According to vdW-DF3-opt2, the (100) surface of SrAu2Ag2 (I4/mmm) (4.1 Å film) has a calculated E_gap of 0.0 eV.
According to PBEsol, orthorhombic MoTa₃ (Pmma) has a calculated E_gap of 0.0 eV.
According to MACE-MPA-0 (machine-learned potential), SrMgPtGa2 (Imm2) has a cell volume per atom of 22 Å^3/atom.
At the PBEsol level, Si_{Sn} in tetragonal SnRh₅YP₂ (P4/mmm) (1 of 4 replaced) shows a mean density of states in a window of roughly ±0.4 eV centred on E_F of 0.426 states/eV per atom.